| crystal | space group | system | functional | remark | result |
|---|---|---|---|---|---|
| rhombohedral La₃O | R3̄c | - | rMGGAC | - | density of states within about 0.2 eV of the Fermi level 1.284 states/eV per atom |
| monoclinic C₅Cl₂BrI₂N | P2₁/c | - | HSE06+D3(BJ) | - | mean electron mass 1.14 m_e |
| hexagonal CaCuBi | P6₃mc | - | PET-OMat-S (machine-learned potential) | - | shear modulus (Hill average) 28.63 GPa; Young's modulus (Hill average) 71.29 GPa; energy relative to the P63/mmc structure -14.59 meV/atom; Poisson's ratio (Hill average) 0.245; longitudinal speed of sound in a polycrystal 3.454 km/s; transverse speed of sound in a polycrystal 2.008 km/s |
| tetragonal Cu₂MnHfS₄ | I4̄2m | biaxially strained by +2% in the (010) plane, cell otherwise fixed | HSE | - | mean distance to the nearest neighbour 2.399 Å; shortest distance from Hf to its first shell of neighbours 2.416 Å; longest distance from Hf to its first shell of neighbours 2.422 Å |
| RuO4 | C2/c | +2% biaxial strain in the (001) plane, other dimensions held | LDA | - | calculated band gap 2.09 eV |
| InAlO3 | R3c | - | SCAN+rVV10 | - | volume 10.1 Å³/atom |
| BaGaCuS3 | Cmcm | - | PET-MAD-S 1.6 (machine-learned potential) | - | shear modulus (Hill average) 27.97 GPa; Young's modulus (Hill average) 72.88 GPa; Poisson's ratio (Hill average) 0.303; longitudinal speed of sound in a polycrystal 4.476 km/s; transverse speed of sound in a polycrystal 2.379 km/s; elastic Debye temperature 289.0 K |
| tetragonal Co₂Ni₉As | P4/mmm | -1.6% (001) biaxial strain | PBEsol+DMFT | - | largest lasting moment of a d shell in the paramagnet 1.349 μB; largest instantaneous moment of a d shell 1.771 μB; mass enhancement of the quasiparticles 2.677 |
| tetragonal TaPt₆Ga | P4/mmm | - | HSE03 | - | density of states within about 0.2 eV of the Fermi level 0.132 states/eV per atom |
| hexagonal Y₃Rh₂PdIn₃ | P6̄2m | - | r2SCAN+rVV10 | - | density of states within about 0.2 eV of the Fermi level 0.568 states/eV per atom |
| tetragonal Y₆Al₂CN | P4/mmm | - | LDA | - | volume 21.4 Å³/atom |
| Co3Cu2 | R-3m | - | TM | - | density of states within about 0.2 eV of the Fermi level 0.736 states/eV per atom; spin polarisation near the Fermi level -58.88 %; largest spin moment on one atom 1.709 μB |
| orthorhombic Ca₈Bi₃SbO₂ | Amm2 | - | GGA-PBEsol | - | hole mass (harmonic mean over directions) 0.195 m_e |
| CoCrS₂Br₂ | - | freestanding sheet, uniaxially strained by -2% along a shortest lattice vector | GGA-PBEsol | - | largest spin moment on one atom 2.803 μB; energy relative to the unstrained cell 3.373 meV/atom; uniaxial stress, positive in tension -2.067 N/m |
| K4CdCl6 | R-3c | +1.5% biaxial strain in the (0001) plane | evGW0@r2SCAN | - | calculated smallest direct gap 7.329 eV |
| monoclinic Rh₂BiAsS₂ | P2₁ | - | r²SCAN | - | energy of formation -0.58 eV/atom |
| tetragonal Y₂Pt₂In | P4/mbm | - | HSE | - | volume 22.0 Å³/atom |
| trigonal PtSn₂Nb₂S₁₀ | P3̄m1 | under 6 GPa | r2SCAN+D3(BJ) | - | change in volume -10.49 % |
| trigonal K₂NiCoH₆ | P3̄m1 | - | HSE | doubtful: the run may have ended in a false, metastable or unconverged electronic or spin state | calculated band gap 0.00 eV |
| orthorhombic InAl₃AsSb₃ | Amm2 | - | r2SCAN+D3(BJ) | - | hole mass (harmonic mean over directions) 0.176 m_e; median energy of the optical transitions 3.954 eV |
| rhombohedral BaZnGe₂O₆ | R3̄ | - | r²SCAN | - | mean electron mass 0.40 m_e |
| monoclinic NiVO₄ | P2/c | under 3 GPa | HSE | - | largest spin moment on one atom 0.929 μB |
| orthorhombic In₇Pb₅ | Pmm2 | - | PET-MAD-S 1.6 (machine-learned potential) | without LO-TO splitting | top optical phonon 94 cm-1 |
| trigonal SrZn₂Sb₂ | P3̄m1 | +2.4% strain applied along the [11̄00] axis | PET-MAD-S 1.6 (machine-learned potential) | - | energy relative to the unstrained cell 3.490 meV/atom; uniaxial stress, positive in tension 1.711 GPa |